DFT results

Crystal & System & Theory & Remark & Segregation energy from its most stable site in bulk Mo (negative if bound) (most stable site) [eV] \\
\hline
bcc Mo Σ13(431)[$\bar{1}$11] symmetric tilt GB with Zn solute & 0.99 at/nm² of solute & DFT (PBEsol) & the same calculation in r2SCAN missed its lab check & -0.38 \\